DFT-PBEsol gives Rb₄GeS₄ (space group P4̄3m, #215) (ε_biax = -4.5% in the (001) plane) a CBM effective mass of 0.44 m_e. DFT-PBEsol gives YSc₂InN₄ (yttrium scandium indium nitride) (space group R3̄m, #166) a CBM effective mass of 0.38 m_e. DFT-r2SCAN gives Sc2InGaO6 (space group R3) (+1.5% biaxial strain in the (0001) plane) a CBM effective mass of 0.43 m_e. PBEsol+D3(BJ) predicts that InGa5P3As3 (space group Cm) has a CBM effective mass of 0.08 m_e. DFT-PBE predicts that AsAlO3 (space group R3m) has a CBM effective mass of 0.74 m_e. DFT-PBEsol predicts that ScAlO3 (space group C2/m) (remark: doubtful) has a CBM effective mass of 1.29 m_e. DFT-PBEsol gives CdZn6O7 (space group Imm2) (+2.4% biaxial strain in the (010) plane) (remark: doubtful: the gap is so narrow that the bands may be inverted) a CBM effective mass of 0.07 m_e. DFT-PBEsol predicts that HfTi2SiO8 (space group Pm) has a CBM effective mass of 1.08 m_e. revPBE predicts that MgZn₂Se₃ (magnesium zinc selenide) (space group P3m1, #156) has a CBM effective mass of 0.14 m_e. PBEsol+U gives ZnSb₂TiS₆ (space group R3, #146) (remark: doubtful) a CBM effective mass of 1.47 m_e. DFT-PBE gives a sheet of Bi5SbS9 a CBM effective mass of 0.16 m_e. DFT-PBEsol predicts that GeSiO4 (space group P21) (+3% uniaxial strain along [100], other dimensions held) has a CBM effective mass of 0.57 m_e.